Computed values

When an O atom (bonded to 2 Ga and 1 Zn; to 3 Ga and 1 Zn without the defect; 3.39 Å from the defect) at an O vacancy (charge +2; the missing O was bonded to 2 Ga and 1 Zn; nearest metals Ga at 1.8 Å, Zn at 2.0 Å, Ga at 2.1 Å, Ga at 3.3 Å and Ga at 3.7 Å) in reduced-density amorphous InGaZnO₄ (ρ = 5.53 g cm⁻³) is calculated with DFT (r2SCAN) (remark: not checked against measurements; a learned potential made the glass; without the cell's charged background, about 0.2 eV higher per unit of positive charge; with the core hole its sign may differ), the initial-state ΔBE(O 1s) vs. the O mean in the defect-free film is -0.22 eV and the initial-state O 1s core-level binding energy shift relative to the same atom in the defect-free structure is 0.42 eV.

We ran DFT (r2SCAN) on an In atom (bonded to 6 O at 2.12 to 2.24 Å) in amorphous InGaZnO_x (In/Ga/Zn molar ratio 1/1/2) (defect-free, melt-quenched sample 5) (remark: such values missed their lab check, which had only other elements; a learned potential made the glass) and found that its C_Q (e²qQ/h) of ¹¹⁵In is 147 MHz and its η_Q is 0.42.

When an aluminum interstitial in zinc-blende boron phosphide (F-43m) (1×10²⁰ cm⁻³ of defects in the +3 charge state, neglecting phonon-carrier scattering) is calculated with PBEsol (partly with r2SCAN force constants) + T-matrix and Boltzmann transport (remark: the same calculation in r2SCAN missed its lab check on dopants that give free carriers; from a small supercell, whose images affect the defect strongly), the k_L (T = 200 K) is 406 W/m-K, the k_L (T = 400 K) is 180 W/m-K and the k_L (T = 600 K) is 125 W/m-K.

When gaseous AlMe2(OEt) (name: ethoxodimethylaluminium) is calculated with ωB97M-V//ωB97X-D3(BJ), the C 2p contribution to the hole orbital after ionisation without geometry relaxation is 56 %, the O 2p contribution to the hole orbital after ionisation without geometry relaxation is 26 %, the H 1s contribution to the hole orbital after ionisation without geometry relaxation is 8 % and the RMS radius of the orbital vacated by vertical ionization is 2.1 Å.

When the reaction Ru(C6H6)(chd)(g) + 12 O2(g) → Ru(s) + 12 CO2(g) + 7 H2(g) (chd: 1,3-cyclohexadiene) is calculated with RPBE//rev-vdW-DF2 (remark: this method missed its lab check, putting depositions too far uphill), the ΔE_elec of reaction is -47.76 eV, the free energy of reaction, ΔG_r, at 200 °C and a partial pressure of 1 bar for each gas is -51.89 eV, the free energy of reaction, ΔG_r, at 300 °C and a partial pressure of 1 bar for each gas is -52.57 eV and the free energy of reaction, ΔG_r, at 400 °C and a partial pressure of 1 bar for each gas is -53.27 eV.

When ZrO₂ (polar orthorhombic Pca2₁) doped with Sr on 3.12% of the cation sublattice and charge-balanced by vacancies on 1.56% of O sites (ε = -3% (biaxial), (001) film, Zr₃₁SrO₆₃ SQS supercell, uniform P reversal, spacer and polar layers trading places) is calculated with DFT (LDA) (remark: not checked against measurements), the ferroelectric switching barrier is 46.0 meV per formula unit, the end-point energy difference of the switching path (final minus initial) at fixed dopant arrangement is 30.1 meV per formula unit and the c-axis spontaneous polarization, half the polarization change on switching is 58.7 μC/cm2.

When the aqueous cleavage of the Si-Si bond of Si(AsH2)(SiH3)(OH)-SiH3 (a cluster model of silicon with arsenic) by HF2⁻ (associative attack at 1 molar etchant, with 3 more water molecules included explicitly) is calculated with r2SCAN-D4/SMD//B3LYP-D4 (remark: this method missed its lab check; in ωB97M-V/SMD it lies below a neighboring minimum, so is no barrier from that side), the G(TS3, 3 H transfers) − ΣG(isolated reactants) at 25 °C is 46.7 kJ/mol.

We ran transition-state theory on r2SCAN+rVV10 (no better than guessing on published processes) on the initial uptake of bis(ethylcyclopentadienyl)ruthenium after the inhibitor (dimethylamino)trimethylsilane (100 Pa; a full layer wherever it stays) on bare Ru(0001) versus 4H-SiC(0001), with one H on each top Si atom (precursor partial pressure 10 Pa) (remark: this method missed its lab check on sticking probabilities; first steps on ideal surfaces, not a film's selectivity; this approach missed its lab check on selectivity; uptake on H-terminated SiC is rough; uptake on Ru(0001) is rough) and found that its log10 of the uptake rate on Ru(0001) over that on H-terminated SiC (150 °C) is 33.3, its log10 of the uptake rate on Ru(0001) over that on H-terminated SiC (250 °C) is 26.5 and its log10 of the uptake rate on Ru(0001) over that on H-terminated SiC (350 °C) is 22.0.

We ran r2SCAN+rVV10//rev-vdW-DF2 on MoBr3 adsorbed on Mo(111) (remark: the same calculation in rev-vdW-DF2 missed its lab check on binding energies; some starts fell apart, so it may be short-lived) and found that its adsorption free energy in the harmonic approximation at 200 °C and 10 Pa is -6.28 eV, its adsorption free energy in the harmonic approximation at 300 °C and 10 Pa is -5.98 eV and its adsorption free energy in the harmonic approximation at 400 °C and 10 Pa is -5.70 eV.

We ran scalar-relativistic ωB97M-V on a neutral As atom interacting with a neutral Ir atom in vacuum (lowest electronic state found, relative to the separated-atom limit) (remark: not checked against measurements; lacks spin-orbit coupling, which matters here) and found that its interatomic potential energy U(r) at r = 1 Å is 197.6 eV, its interatomic potential energy U(r) at r = 1.1 Å is 123.3 eV, its interatomic potential energy U(r) at r = 1.2 Å is 75.60 eV, its interatomic potential energy U(r) at r = 1.3 Å is 45.35 eV, its interatomic potential energy U(r) at r = 1.4 Å is 26.24 eV and its interatomic potential energy U(r) at r = 1.5 Å is 14.14 eV.

We ran r2SCAN on r2SCAN+rVV10 geometries on a Si atom (in C4H12NSi; bonded to 2 C and N, and to Ge of the surface) of reacted SiMe2(NMe2)2 (split into C4H12NSi (on Ge and Si) and C2H6N (on Si)) on clean p(2×2)-reconstructed Si₀.₅Ge₀.₅(100) surface with asymmetric dimers (coverage 0.82 × 10¹⁴ cm⁻²) (remark: one random arrangement of the alloy; other products may be lower) and found that its atoms-in-molecules (AIM) charge on Si in the ground state is 2.13 e, its atoms-in-molecules (AIM) charge on Si with the core vacancy present and its charge counted is 1.28 e and its adsorbate Bader electron gain in the core-hole state (overstates charge transfer) is 0.71.

When an In atom (neighbours O at 2.11, 2.13, 2.14, 2.19 and 2.27 Å; nearest metal In at 3.12 Å; 5.43 Å from the defect) at an O vacancy holding one H (charge 0; as H on metal; the missing O was bonded to 4 In; nearest metals In at 1.9 Å, In at 2.3 Å, Zn at 2.6 Å, In at 2.8 Å and In at 2.9 Å) in amorphous InGaZnO_x (In/Ga/Zn molar ratio 10/1/1) is calculated with DFT (r2SCAN) (remark: not checked against measurements; a learned potential made the glass; it may ionize in a larger cell; this method's Ga and In couplings were 30 to 70% too small in two measured radicals; the isotropic part lacks core polarization; this form is never the stable one in HSE06), the a_iso(¹¹⁵In) is 88.2 MHz, the principal hyperfine parameter A_ii of ¹¹⁵In (smallest in magnitude) is 87.5 MHz, the second-strongest principal hyperfine coupling to the indium-115 nucleus is 88.1 MHz and the ¹¹⁵In HFCC (largest-magnitude principal component) is 89.0 MHz.

When SiH₄(ads) → SiH₃(ads) + H(ads) on Rh(111) at a Cl precoverage of 4.0 nm⁻² (surface cell area 1.01 nm²) is calculated with rev-vdW-DF2 (remark: not checked against measurements; an adsorbed state may be short-lived; it may split as it lands), the reaction energy with each species adsorbed separately is -1.78 eV.

We ran r2SCAN+rVV10 on Si₂Cl₆ adsorbed on Si(100)-(2×1) with one OH and one H per dimer, all OH on the same side of the row (non-dissociative adsorption, θ = 0.85 nm⁻²) and found that its deformation energy of the substrate is 0.08 eV, its deformation energy of the adsorbate is 0.13 eV, its interaction energy between the distorted adsorbate and distorted surface is -0.82 eV and its change in nonlocal dispersion energy on adsorption is -0.46 eV.

We ran ωB97M-V/C-PCM//B3LYP-D4 with no outer waters and a literature proton hydration energy on the acid dissociation [Cu(C₂H₃O₂)(H₂O)] ⇌ [Cu(C₂H₃O₂)(OH)]⁻ + H⁺ in water (ligand, in any protonation state: acetate) (remark: the same calculation in ωB97M-V/SMD missed its lab check) and found that its negative base-10 logarithm of the acid dissociation constant at 25 °C is 8.4.

We ran transition-state theory on rev-vdW-DF2//r2SCAN+rVV10 on the reaction O-H* + Ru(tmm)(CO)3 → O-Ru(CO)3(tmm·H)* (Ru(tmm)(CO)3 = tricarbonyl(trimethylenemethane)ruthenium) at a full inhibitor layer of CF3COOH (bound by CF3COOH + OH* → C2O2F3* + H2O; 3.4 per nm²) on amorphous SiO2 with 4.1 OH per nm² (1.45 nm² cell, gas at 10 Pa) (remark: not checked against measurements; a higher saddle may lie on the way; from a constrained structure, not a true saddle; one patch of a glass that a learned potential made; the product can fall back, so it assumes a further step that takes 1 s; the slab has a lower form; with estimated vibrations) and found that its common logarithm of the net per-site reaction rate in s⁻¹ at 150 °C, competition from other reactions ignored is -29.3, its common logarithm of the net per-site reaction rate in s⁻¹ at 250 °C, competition from other reactions ignored is -26.5 and its common logarithm of the net per-site reaction rate in s⁻¹ at 350 °C, competition from other reactions ignored is -24.5.

When the reaction MoCl5 → MoCl4* + Cl* at a full inhibitor layer of butylphosphonic acid (bound by BuPO3H2 → PC4H10O3* + ½ H2; 5.4 per nm²) on bare (111) face of copper (1.48 nm² supercell) is calculated with r2SCAN+rVV10 (remark: not checked against measurements; the inhibitors move aside, over an unknown barrier), the reaction energy before product desorption, relative to the separated reactants is 1.02 eV.

We ran PBE0-D3(BJ)//ωB97X-D3(BJ) on the gas-phase dissociation ZnMe(hmds) → Zn(hmds) + CH3 (hmds: bis(trimethylsilyl)amido) (remark: not checked against measurements) and found that its 0 K bond dissociation energy is 3.18 eV.

We ran rev-vdW-DF2 on the SiF₃CH₃* → CH₃* + SiF₃* step on the Si-terminated PtSi(011) surface, indexed with b < a < c (remark: not checked against measurements) and found that its reaction energy with each species adsorbed separately is -1.08 eV.

When the gas-phase dissociative electron attachment e⁻ + NFBr → NF + Br⁻ is calculated with ωB97M-V//ωB97X-D3(BJ) (remark: not checked against measurements), the thermochemical reaction threshold ΔE(0 K) is -1.82 eV.

We ran r2SCAN+rVV10 on the reaction Si-H + H2O → Si-OH + H2 of one molecule with one Si-H bond in amorphous hydrogenated silicon carbide (a-SiC:H) containing 42 at.% hydrogen (Si₄₀C₄₄H₆₀ model) (at one 1.48 Å bond picked as typical, with the attacked Si bonded to H at 1.48, C at 1.87, C at 1.89 and C at 1.90 Å, and the leaving H to 1 Si, in the product) (remark: the glass is a bond-switching model) and found that its Si(attacked)–O(molecule) distance is 1.66 Å.

We ran r2SCAN-D4//ωB97X-D3(BJ) on gaseous SnMeI2 (name: diiodo(methyl)tin) (remark: not checked against measurements; probably a little low, as the bonds to iodine come out too short) and found that its electron affinity (vertical) is 2.31 eV and its anion VDE is 3.30 eV.

When sulfur occupying one molybdenum site in a single layer of 2H-MoS₂ in vacuum with both in-plane lattice constants expanded by 4% is calculated with rev-vdW-DF2, the lowest-energy charge state for a mid-gap Fermi level is 0.00 e.

We ran RPBE//rev-vdW-DF2 on Ni(111) with adsorbed SiCl (remark: the same calculation in rev-vdW-DF2 missed its lab check) and found that its formation energy E_f with respect to gaseous SiH₄, HCl and H₂ is -1.66 eV.